Formula; Symmetry; Case; Theory; Remark; Result
monoclinic HfO2; P21/c; interstitial Ta, charge +2, spin 1/2, about C1 symmetry, nucleus: O with 4 Hf at 2.13 to 2.25 Å, 3.37 Å from the atom with the most spin; r2SCAN on HSE06 geometries; -; "¹⁷O CQ -0.91 MHz; ∫(ρ↑ − ρ↓) dV over the atom's Voronoi cell 0.035 electrons"
ZnO (zinc(II) oxide); -; point defect Au_Zn, charge +2, spin 1/2, about Cs symmetry, nucleus: O with 3 Zn at 2.01 to 2.03 Å and 1 Au at 2.31 Å, with the most spin; r2SCAN on HSE06 geometries; -; "¹⁷O CQ -6.48 MHz; ∫(ρ↑ − ρ↓) dV over the atom's Voronoi cell 0.390 electrons"
α-quartz silicon dioxide; -; As_Si-N_O complex, charge +1, spin 1/2, about C1 symmetry, nucleus: O with 1 Si at 1.67 Å and 1 As at 1.68 Å, 2.78 Å from the atom with the most spin; r2SCAN on HSE06 geometries; -; "¹⁷O CQ -8.54 MHz; ∫(ρ↑ − ρ↓) dV over the atom's Voronoi cell 0.021 electrons"
corundum (aluminium oxide); -; point defect V_Al, charge +3, spin 2, about C1 symmetry, nucleus: O with 3 Al at 1.88 to 1.96 Å, with the most spin, mean of 3 alike; r2SCAN on HSE06 geometries; "a lower, rearranged state exists; the state is in doubt; the ground state is unsure"; "¹⁷O CQ -11.3 MHz; ∫(ρ↑ − ρ↓) dV over the atom's Voronoi cell 0.728 electrons"
InGaZnO4 (indium gallium zinc oxide); P2/m; point defect Fe_Ga, Ga and Zn ordered in rows, charge 0, spin 5/2, about Cs symmetry, nucleus: O with 1 Ga at 1.87 Å, 2 Zn at 1.98 Å and 1 Fe at 2.17 Å, 2.17 Å from the atom with the most spin; HSE; the sign means little, as η is near 1; "¹⁷O CQ -2.59 MHz; asymmetry parameter of the electric-field-gradient (EFG) tensor 0.91"
rutile germanium oxide; P4_2/mnm; point defect V_Ge, charge -2, spin 1, about Ci symmetry, nucleus: O with 3 Ge at 1.88 to 1.93 Å, 2.48 Å from the atom with the most spin, mean of 2 alike; r2SCAN on HSE06 geometries; -; "¹⁷O CQ 6.63 MHz; ∫(ρ↑ − ρ↓) dV over the atom's Voronoi cell 0.084 electrons"
bixbyite indium sesquioxide; -; F_O-F_i complex, charge +1, spin 1/2, about C1 symmetry, nucleus: O with 4 In at 2.09 to 2.45 Å and 1 F at 2.39 Å, with the most spin; r2SCAN on HSE06 geometries; -; "¹⁷O CQ -6.89 MHz; ∫(ρ↑ − ρ↓) dV over the atom's Voronoi cell 0.419 electrons"
monoclinic zirconium oxide; P2_1/c; point defect Fe_Zr, charge +1, spin 5/2, about C1 symmetry, nucleus: O with 1 Fe at 1.87 Å and 2 Zr at 2.11 Å, 1.87 Å from the atom with the most spin; r2SCAN on HSE06 geometries; -; "¹⁷O CQ -4.44 MHz; ∫(ρ↑ − ρ↓) dV over the atom's Voronoi cell 0.050 electrons"
sinoite (disilicon dinitride oxide); -; point defect Cu_Si, charge +1, spin 2, about C1 symmetry, nucleus: O with 1 Si at 1.61 Å and 1 Cu at 1.78 Å, 1.78 Å from the atom with the most spin; r2SCAN on HSE06 geometries; the sign means little, as η is near 1; ¹⁷O CQ -3.00 MHz
β-gallia; -; point defect Co_Ga, charge -1, spin 3/2, on the Ga site with 6 O at a mean 2.00 Å, about Cs symmetry, nucleus: O with 2 Ga at 1.80 to 1.89 Å and 1 Co at 2.05 Å, 2.05 Å from the atom with the most spin, mean of 2 alike; HSE; the sign means little, as η is near 1; "¹⁷O CQ -4.41 MHz; asymmetry parameter of the electric-field-gradient (EFG) tensor 0.92"
rutile titania; P4_2/mnm; point defect Cu_Ti, charge +2, spin 5/2, about C1 symmetry, nucleus: O with 3 Ti at 1.92 to 2.09 Å, 3.49 Å from the atom with the most spin, mean of 2 alike; r2SCAN on HSE06 geometries; a lower, rearranged state exists; "¹⁷O CQ -1.59 MHz; ∫(ρ↑ − ρ↓) dV over the atom's Voronoi cell 0.082 electrons"
wurtzite GaN; P63mc; interstitial O, charge -1, spin 1/2, about Cs symmetry, nucleus: O with 3 Ga at 1.80 to 2.11 Å, part of the defect, 2.1 Å from the atom with the most spin; r2SCAN on HSE06 geometries; "this charge is never the stable one; the sign means little, as η is near 1"; ¹⁷O CQ 2.53 MHz